{"formula": "bare GaN(10-10)", "case": "surface Ga atom (bonded to 3 N, and to O of the adsorbate; level with the adsorbate-free surface's top heavy atom; Ga-N 1.91 to 1.98 Å, Ga-adsorbate O 1.87 Å) beside reacted hexafluoroacetylacetone (enol) (split into C5HF6O2 (on Ga and N) and H (on N)), coverage 1.01 per nm²", "xc": "r²SCAN ΔSCF on r²SCAN+rVV10 geometries", "remark": "its lab check passed, but had no case like this; its calibration, in a metal, may not carry over; other products may be lower", "binding energy Eb of the gallium 2p3/2 level with respect to the vacuum level of the surface without adsorbates (calibrated to one measured line) [eV]": 1122.32}